Simulation summary

pristine W(100), one impact of a neutral 25 eV He atom, incident along the normal, on a line that passes 1.36 Å from W at the top and 1.23 Å from W 1.5 Å below the top, slab at 0 K by r²SCAN molecular dynamics (remark: not checked against measurements; the slab is thin for this impact; one trajectory, not a mean) → final count N_broken of broken slab bonds 0.00
pristine Pt(111), one impact of a neutral 6.8 eV Xe atom, projectile launched 30° from the normal, aimed to miss one top-layer platinum atom by 1.38 Å and another by 1.69 Å, 0 K substrate by r²SCAN molecular dynamics (remark: not checked against measurements; one trajectory, not a mean) → final count N_broken of broken slab bonds 0.00
single MoS2 sheet, one impact of a neutral 25 eV He atom, incident along the normal, aimed at a point 0.1 Å from the highest Mo atom, on a line that passes 1.77 Å from S at the top and 1.80 Å from S at the top, slab at 0 K by r²SCAN molecular dynamics (remark: not checked against measurements; one trajectory, not a mean) → final count N_broken of broken slab bonds 0.00
(0001) facet of a graphite crystal, one impact of a neutral 42 eV Ar atom, incident along the normal, aimed at a point 0.1 Å from the middle of the widest gap between the top atoms, on a line that passes 1.32 Å from C at the top and 1.36 Å from C at the top, slab at 0 K by r²SCAN molecular dynamics (remark: not checked against measurements; the whole top sheet rose, which only so small a cell allows; one trajectory, not a mean) → final count N_broken of broken slab bonds 0.00
F-modified Si(100) (13.5 F nm⁻² added to the bare p(2×2) buckled-dimer reconstruction), one impact of a neutral 25 eV Ar atom, incident along the normal, on a line that passes 1.99 Å from F 0.9 Å above the top and 1.23 Å from F 0.2 Å below the top, slab at 0 K by r²SCAN molecular dynamics (remark: not checked against measurements; one trajectory, not a mean) → number of the slab's bonds left broken (between the atoms that remain, after relaxing) 4, number of new bonds in the slab (between the atoms that remain, after relaxing) 3